DFT results

An In atom (bonded to 5 O; to 6 O without the defect; 2.39 Å from the defect) at an O vacancy (charge 0; the missing O was bonded to 3 In and 1 Ga; nearest metals In at 1.5 Å, In at 2.1 Å, In at 2.4 Å, Ga at 2.8 Å and In at 3.7 Å) in InGaZnO4 quenched into the amorphous state at 270 K ps⁻¹ was studied in r²SCAN (remark: such values missed their lab check, which had only other elements; a learned potential made the glass), where its indium-115 quadrupolar coupling C_Q equals -205 MHz and its η (EFG) equals 0.61.